Simulation summary

Task: estimate the LDA result for Co₆CuAg (space group No. 25) (remark: doubtful: it includes the strain energy of another functional's geometry).
Answer: alloy formation enthalpy from the Pmmn parent compounds Co₃Ag and Co₃Cu 11.69 meV per atom